We ran DFT (PBEsol) on anti-site disordering in AlHf in Cmcm (S_LRO = 0.75, versus 1 for the ordered crystal and 0 for random site occupancy) (remark: a cell changed shape, which a film might not allow) and found that its Fermi-level DOS per atom is 0.66 states/(eV atom) and its E − E_perfect per atom is 0.113 eV per atom.
We ran PBEsol on r2SCAN+rVV10 geometries on a wurtzite AlN (0001) slab model (space group P63mc, 7 cation layers, no substrate) (2×2 in-plane supercell, A = 33 Å², 3 OH⁻ added to the positive termination and an equal number of H⁺ to the negative one) (remark: not checked against measurements; sensitive to the arrangement of H) and found that its vacuum level on the side the polarization points toward minus that on the opposite side is 1.82 eV.
We ran PBE0-D3(BJ)//ωB97X-D3(BJ) on gaseous ZrCl2(OiPr)⁻ (singlet, anion of: dichloro(isopropoxo)zirconium) and found that its ΔE(singlet → triplet) excluding zero-point energy is 0.09 eV.
When the reaction 11/6 TiSi2(s) + Ti(N(CH3)2)2Cl2(g) → 11/3 SiC(s) + 1/3 TiC(s) + 2 TiN(s) + 1/2 TiCl4(g) + 6 H2(g) is calculated with r2SCAN+rVV10//rev-vdW-DF2 (remark: this method missed its lab check, putting depositions too far uphill), the ZPE-uncorrected reaction energy (electronic energies only) is -4.29 eV, the ΔrG at 200 °C, pi = 1 bar for every gas is -8.15 eV, the ΔrG at 300 °C, pi = 1 bar for every gas is -8.68 eV and the ΔrG at 400 °C, pi = 1 bar for every gas is -9.22 eV.
We ran rev-vdW-DF2 on TiI₂ on the N/Ti-terminated (100) surface of TiN and found that its shortest interfacial Ti–N bond, adsorbate Ti to surface N is 1.89 Å, its minimum Ti-Ti bond length between adsorbate and surface is 2.97 Å, its shortest interfacial I–Ti bond, adsorbate I to surface Ti is 3.03 Å and its intramolecular Ti–I bond length of the adsorbed species is 2.65 Å.
When the bond scission of adsorbed AlH₃Br that gives AlH₂Br* and H* on tungsten (110) is calculated with RPBE//rev-vdW-DF2, the barrier height from the adsorbed reactant to the transition state is 0.04 eV.
When the reaction TaI5(g) + 2 SiHCl3(g) + 9/2 H2(g) → TaSi2(s) + 6 HCl(g) + 5 HI(g) is calculated with CCSD(T) with measured sublimation enthalpies and rev-vdW-DF2's formation energy of the solid, the heat of reaction at 298 K (ΔH) is 5.83 eV.
We ran B3LYP-D4/C-PCM on the intermediate in the aqueous cleavage of the Si-N bond of SiH2(NH2)-NHSiH3 (a cluster model of hydrogen-rich nitride or polysilazane) by OH⁻ (3 further explicit waters, etchant at 1 mol/L, associative path; at this point: adduct) and found that its Si-N bond distance (bond to the leaving group) is 1.757 Å, its interatomic distance between Si and O in the new bond is 1.849 Å and its angle between the newly formed bond and the leaving-group bond is 88 °.